* the reaction CH3C(O)CHC(CH2)O* + O* → CH2C(O)CHC(CH2)O* + OH* on Ru(0001): optB88-vdW//rev-vdW-DF2 (remark: not checked against measurements) reaction energy with each species adsorbed separately 0.17 eV
* reaction RuCl4* + AlCl2* → AlCl3* + RuCl3* on the Al-terminated RuAl(100) surface: RPBE//rev-vdW-DF2 (remark: this method puts whole depositions too far uphill; a bond is so stretched that an adsorbate may be little more than its pieces) reaction energy with each species adsorbed separately -0.82 eV
* splitting of chemisorbed CH3CHCH into adsorbed CH2CHCH and a hydrogen adatom on Al-terminated θ-CuAl2(001): rev-vdW-DF2 (remark: not checked against measurements) reaction energy with each species adsorbed separately 0.57 eV
* TiN(111) terminated by a full O overlayer where the next N plane would sit, with one H per three O, reaction O-H* + Mo(cht)(CO)3 → O-Mo(CO)3(cht·H)* (Mo(cht)(CO)3 = tricarbonyl(cycloheptatriene)molybdenum), A = 0.93 nm² per cell: optB88-vdW//r2SCAN+rVV10 (remark: not checked against measurements; a structure isn't fully relaxed) reaction energy to the adsorbed products relative to the separated reactants (annealed surface) -0.74 eV
* organosilicate glass (SiCOH) with one methyl group to three Si (modelled as Si30C10O55H30), reaction Si-O + HCl → Si-Cl + H-O of one molecule with one Si-O bond, at one 1.65 Å bond picked for a low transition state, with the attacked Si bonded to 3 O and 1 C, and the leaving O to 2 Si at an angle of 122° to the bond: r2SCAN on r2SCAN+rVV10 geometries (remark: the same calculation in r2SCAN+rVV10 missed its lab check on reaction energies; the glass is a bond-switching model) ΔrE relative to the infinitely separated molecule and glass, negative if exoergic 0.39 eV
* methylated amorphous SiO2 (a model of SiOCH), with 2.8 Si-CH3 and 1.4 OH per nm², reaction OH* + Si(OH)(OtBu)3 → C12H27O4Si* + H2O (Si(OH)(OtBu)3 = tris(tert-butoxy)(hydroxy)silane), 1.45 nm² cell: optB88-vdW//r2SCAN+rVV10 (remark: not checked against measurements; one patch of a glass that a learned potential made; the slab may have a lower form) energy change of reaction from isolated reactants to adsorbed products -1.19 eV, overall reaction energy, separated reactants to separated products -0.84 eV, E(separated products) − E(separated reactants), with the surface annealed -0.99 eV, E_des of the gaseous product 0.35 eV
* step in which adsorbed MoF5 and adsorbed B react to give adsorbed MoF4 and adsorbed BF on Mo(110): rev-vdW-DF2 (remark: this method puts whole depositions too far uphill) reaction energy with each species adsorbed separately -1.00 eV
* the reaction CCHCO* → CHC* + CO* on Ir(111) precovered with 4.8 CH3C per nm², 1.03 nm² cell: optB88-vdW//rev-vdW-DF2 (remark: not checked against measurements) reaction energy with each species adsorbed separately -0.02 eV
* dissociation step *AlH(CH3)2F → *AlH(CH3)F + *CH3 on the (110) facet of IrAl terminated by both Al and Ir: rev-vdW-DF2 (remark: this method puts whole depositions too far uphill; a bond is so stretched that an adsorbate may be little more than its pieces) reaction energy with each species adsorbed separately -0.33 eV
* reaction Co(tmeda)* → Co(CH3N(CH3)CH2CHN(CH3)CH3)* + H* on Si-terminated CoSi2(111), tmeda: tetramethylethylenediamine: r2SCAN+rVV10//rev-vdW-DF2 (remark: this method puts whole depositions too far uphill) reaction energy with each species adsorbed separately -0.18 eV
* a-SiCN:H (39 at.% H, Si36N22C28H54), reaction Si-N + H2S → Si-SH + H-N of one molecule with one Si-N bond, lowest among the bonds of this kind examined: PBE0-D3(BJ) on r2SCAN+rVV10 geometries (remark: the same calculation in r2SCAN+rVV10 missed its lab check on reaction energies; the glass is a bond-switching model) ΔrE relative to the infinitely separated molecule and glass, negative if exoergic -1.31 eV
* the reaction CH3C(O)2CHC(CH3)O* → acac* + O* on Rh(211), acac: acetylacetonate: RPBE//rev-vdW-DF2 (remark: not checked against measurements) reaction energy with each species adsorbed separately -1.57 eV